Computed values

- B2 CoFe, (110) slab, 4.0 Å thick film: DFT (PBEsol) average nearest-neighbor distance 2.347 Å, extent of the slab's atomic coordinates along the surface normal 1.994 Å, smallest interatomic separation 2.347 Å
- Ru2Ir in C2/m, (001) surface, 6.2 Å film: DFT (PBE) average nearest-neighbor distance 2.621 Å, extent of the slab's atomic coordinates along the surface normal 4.359 Å, smallest interatomic separation 2.612 Å
- Ga$_{3}$P$_{2}$Sb in #156, (11-20) slab, 8.0 Å thick film: DFT (PBEsol) average nearest-neighbor distance 2.386 Å, extent of the slab's atomic coordinates along the surface normal 7.234 Å, smallest interatomic separation 2.318 Å
- rutile tungsten(IV) oxide, (001) slab, 5.4 Å thick film: DFT (PBE) average nearest-neighbor distance 1.912 Å, extent of the slab's atomic coordinates along the surface normal 3.919 Å, smallest interatomic separation 1.889 Å
- Ga$_{3}$Te$_{2}$Se in #12, 2D sheet, layer number N = 1: PBE+D3(BJ) average nearest-neighbor distance 2.525 Å, thickness excluding van der Waals radii 5.503 Å, a 3.996 Å, b 23.14 Å
- C11b tungsten silicide, (001) slab, 15.6 Å thick film: DFT (PBEsol) average nearest-neighbor distance 2.569 Å, extent of the slab's atomic coordinates along the surface normal 14.21 Å, smallest interatomic separation 2.533 Å
- TiO2(B) in C2/m, (100) surface, 11.8 Å film: DFT (PBE) average nearest-neighbor distance 1.845 Å, extent of the slab's atomic coordinates along the surface normal 10.14 Å, smallest interatomic separation 1.726 Å
- In$_{3}$PAsSb in #44, (100) slab, 4.3 Å thick film: DFT-LDA average nearest-neighbor distance 2.544 Å, extent of the slab's atomic coordinates along the surface normal 4.262 Å, smallest interatomic separation 2.452 Å
- NbW in Cmmm, (100) surface, 8.0 Å film: DFT (PBEsol) average nearest-neighbor distance 2.668 Å, extent of the slab's atomic coordinates along the surface normal 6.299 Å, smallest interatomic separation 2.611 Å
- PdRuGe$_{2}$ in #4, (100) slab, 14.7 Å thick film: DFT (PBE) average nearest-neighbor distance 2.525 Å, extent of the slab's atomic coordinates along the surface normal 12.93 Å, smallest interatomic separation 2.490 Å
- MnP-type molybdenum monoarsenide, (100) slab, 12.1 Å thick film: DFT (PBE) average nearest-neighbor distance 2.551 Å, extent of the slab's atomic coordinates along the surface normal 11.17 Å, smallest interatomic separation 2.509 Å
- gamma-molybdenum monocarbide in #187, (11-20) slab, 7.2 Å thick film: DFT (PBEsol) average nearest-neighbor distance 2.101 Å, extent of the slab's atomic coordinates along the surface normal 5.602 Å, smallest interatomic separation 2.019 Å
- IrTe$_{2}$ (iridium ditelluride) in #12, (010) slab, 4.0 Å thick film: DFT (PBEsol) average nearest-neighbor distance 2.526 Å, extent of the slab's atomic coordinates along the surface normal 2.941 Å, smallest interatomic separation 2.520 Å
- rock-salt hafnium(IV) carbide, (110) slab, 9.7 Å thick film: DFT-LDA average nearest-neighbor distance 2.201 Å, extent of the slab's atomic coordinates along the surface normal 7.943 Å, smallest interatomic separation 2.148 Å
- MoWSe$_{2}$Te$_{2}$ in #31, 2D sheet, 2-layer: PBE+D3(BJ) average nearest-neighbor distance 2.615 Å, thickness excluding van der Waals radii 10.79 Å, mean interlayer distance 6.828 Å
- SnTiSe$_{4}$ in #10, 2D sheet, 2-layer: rVV10 average nearest-neighbor distance 2.627 Å, thickness excluding van der Waals radii 9.366 Å, mean interlayer distance 6.146 Å
- RuAl (ruthenium monoaluminide), film, in (110) orientation,, ≈12 Å thick, Al → Mg substitution at the outermost Al sites: DFT-LDA average nearest-neighbor distance 2.544 Å, thickness excluding van der Waals radii 11.53 Å, separation between a replacement atom and the closest atom in the rest of the thin film 2.687 Å
- As$_{3}$SbSe$_{3}$Te$_{3}$, 2D sheet: DFT (PBEsol) average nearest-neighbor distance 2.683 Å, thickness excluding van der Waals radii 6.993 Å, a 3.929 Å, b 6.844 Å, mean interatomic distance between arsenic and its 6 nearest neighbouring atoms 2.825 Å
- MnP-type palladium monogermanide, (010) slab, 5.3 Å thick film: r2SCAN meta-GGA average nearest-neighbor distance 2.468 Å, extent of the slab's atomic coordinates along the surface normal 3.344 Å, smallest interatomic separation 2.466 Å
- HgTe in F-43m, (110) surface, 7.1 Å film: DFT (PBE) average nearest-neighbor distance 2.825 Å, extent of the slab's atomic coordinates along the surface normal 5.059 Å, smallest interatomic separation 2.813 Å
- NiTiSi$_{2}$ in #31, (100) slab, 9.5 Å thick film: DFT (PBE) average nearest-neighbor distance 2.406 Å, extent of the slab's atomic coordinates along the surface normal 7.904 Å, smallest interatomic separation 2.313 Å
- ThCr2Si2-type BaPd2As2 in I4/mmm, (100) surface, 6.8 Å film: DFT (PBE) average nearest-neighbor distance 2.682 Å, extent of the slab's atomic coordinates along the surface normal 4.668 Å, smallest interatomic separation 2.478 Å
- NiAgIn3 in P3m1, (11-20) surface, 7.0 Å film: DFT (PBE) average nearest-neighbor distance 2.719 Å, extent of the slab's atomic coordinates along the surface normal 5.351 Å, smallest interatomic separation 2.619 Å
- CuAgCs$_{2}$O$_{2}$ in #12, (010) slab, 8.9 Å thick film: DFT (PBE) average nearest-neighbor distance 2.227 Å, extent of the slab's atomic coordinates along the surface normal 5.817 Å, smallest interatomic separation 1.829 Å
- In2AlP2As in P3m1, (11-20) surface, 8.3 Å film: DFT (PBE) average nearest-neighbor distance 2.475 Å, extent of the slab's atomic coordinates along the surface normal 7.229 Å, smallest interatomic separation 2.338 Å
- VHfN$_{2}$ in #59, (001) slab, 15.3 Å thick film: DFT (PBE) average nearest-neighbor distance 2.133 Å, extent of the slab's atomic coordinates along the surface normal 13.98 Å, smallest interatomic separation 2.105 Å
- ZrTiNb2N4 in C2/m, (010) surface, 6.3 Å film: DFT (PBE) average nearest-neighbor distance 2.060 Å, extent of the slab's atomic coordinates along the surface normal 4.694 Å, smallest interatomic separation 1.953 Å
- CdBe$_{3}$S$_{3}$Se in #160, (11-20) slab, 3.6 Å thick film: DFT (PBEsol) average nearest-neighbor distance 2.079 Å, extent of the slab's atomic coordinates along the surface normal 2.995 Å, smallest interatomic separation 1.991 Å
- NbZr$_{3}$C$_{4}$ in #166, (11-20) slab, 4.9 Å thick film: DFT (PBE) average nearest-neighbor distance 2.228 Å, extent of the slab's atomic coordinates along the surface normal 3.228 Å, smallest interatomic separation 2.148 Å
- NiRuSi$_{4}$ in #123, (101) slab, 12.7 Å thick film: r2SCAN meta-GGA average nearest-neighbor distance 2.305 Å, extent of the slab's atomic coordinates along the surface normal 10.78 Å
- AlCuCo in #216, (110) slab, 9.7 Å thick film: DFT (PBEsol) average nearest-neighbor distance 2.335 Å, extent of the slab's atomic coordinates along the surface normal 8.528 Å, smallest interatomic separation 2.271 Å
- AlCuAg in #156, (11-20) slab, 7.0 Å thick film: DFT (PBEsol) average nearest-neighbor distance 2.529 Å, extent of the slab's atomic coordinates along the surface normal 5.719 Å, smallest interatomic separation 2.432 Å